Calculated properties

formula & space group & system & method & result \\
\hline
ScPtGe (scandium platinum germanide) & Pnma, no. 62 & - & r2SCAN meta-GGA & Δ$_{SC}$ 0.090 meV; London length λ$_L$ 60 nm; coherence length 870 nm; Sommerfeld constant γ including the electron-phonon factor (1 + λ) 3.7 mJ/(K² mol of formula units); N(E$_F$) for both spins 0.36 per eV per atom; ω$_p$ 4.0 eV \\
Ti(TeO$_3$)$_2$ & P2$_1$/c, no. 14 & electron transport & r2SCAN+SOC & peak thermoelectric power factor per relaxation time at 300 K 13 ×10¹⁰ W/(m K² s); peak thermoelectric power factor per relaxation time at 600 K 24 ×10¹⁰ W/(m K² s); peak thermoelectric power factor per relaxation time at 900 K 26 ×10¹⁰ W/(m K² s) \\
BaBAsO5 & P3121 & at 300 K & r2SCAN meta-GGA & frequency at which the normalised accumulated lattice thermal conductivity reaches 50% 82 cm^-1; frequency at which the normalised accumulated lattice thermal conductivity reaches 90% 610 cm^-1 \\
ZnGaCrO$_4$ (zinc gallium chromium oxide) & Imma, no. 74 & - & r2SCAN+U and HSE06 & optical permittivity ε$_{opt}$ 4.00; lattice contribution to the static dielectric constant 5.81; refr. index 2.00; birefringence Δn 0.051; sub-gap reflectivity R 0.111; α$_{el}$ 8.64 Å³ per formula unit \\